LDA gives η-AuSn4 (Ccce, No. 68) (ε_biax = +0.8% in the (010) plane) a density of states within about 0.2 eV of the Fermi energy of 0.463 states/eV per atom.